Simulation summary

crystal & symmetry & method & formation energy from the elements [eV/atom] \\
\hline
W2MoO9 & Cmmm & GGA-PBE & -2.0 \\
InGaSeTe & R3m & DFT-LDA & -0.4 \\